First-principles data

r2SCAN+rVV10 run on P42/nmc tetragonal ZrO2, Bi on 18.8% of cation sites, compensating O vacancies on 4.69% of O sites, 0 GPa, Zr26Bi6O61 quasirandom supercell, single configuration finished: Bi effective coordination number = 5.8, average bond length lav of Bi = 2.298 angstrom, Zr effective coordination number = 6.6, average bond length lav of Zr = 2.154 angstrom, O effective coordination number = 3.3, average bond length lav of O = 2.169 angstrom
DFT-PBEsol run on 4-atom Co nanocluster on adsorbate-free beta-Mo2N(001), lowest-lying isomer found, unreacted with the support (remark: the same calculation in r2SCAN+rVV10 missed its lab check; rests on an intact structure that is metastable against reacting with the surface) finished: Eb/n relative to isolated adatoms (positive = attractive) = 0.25 eV, adatom detachment energy (one atom, final state an isolated adatom) = 0.36 eV, per-atom energy with the bulk metal as zero = 0.85 eV, average energy per atom needed to remove all atoms of the cluster from the surface to vacuum as free atoms = 4.97 eV, fragmentation energy into adsorbed clusters of 2 and 2 atoms = 0.89 eV
detailed balance with unit sticking on r2SCAN+rVV10//rev-vdW-DF2 run on Ir(C2H4)2Cp adsorbed on Si-terminated IrSi(011) (axes b < a < c) (remark: the same calculation in rev-vdW-DF2 missed its lab check on binding energies; an adsorbed state has a lower form, perhaps behind a barrier) finished: log10 of the desorption rate constant in s⁻¹ at 200 °C = 4.3, log10 of the desorption rate constant in s⁻¹ at 300 °C = 6.7, log10 of the desorption rate constant in s⁻¹ at 400 °C = 8.3
r2SCAN molecular dynamics run on (0001) plane of graphite, one impact of a neutral 48 eV Ar atom, θi = 0° from the normal, aim point 0.1 Å off the center of the widest top-layer gap, impact parameter b = 1.32 Å (top C) and 1.36 Å (top C), T_slab = 0 K, depth = 0 at the topmost host atom, positive downward (remark: one trajectory, not a mean) finished: depth of the projectile at t = 57 fs = -0.51 angstrom, depth of the projectile at t = 74.9 fs = -1.11 angstrom, depth of the projectile at t = 86.1 fs = -1.69 angstrom, depth of the projectile at t = 96.7 fs = -2.30 angstrom, depth of the projectile at t = 107.6 fs = -2.94 angstrom